Computed values

## Mo(110)-(2×1) with 0.5 ML of O in threefold hollow sites, surface Mo atom (bonded to O and 10 Mo, and to C of the adsorbate; 1.1 Å below the adsorbate-free surface's top heavy atom; one of 2 alike) beside reacted AlMe2Cl (split into CH3AlCl (on Mo and O) and CH3 (on Mo)), adsorbed at an areal density of 0.89/nm²
r2SCAN on r2SCAN+rVV10 geometries results
remark: other products may be lower
ground-state q_Bader(Mo): 0.37 e
Mo Bader charge (core-hole state, incl. hole charge): -0.05 e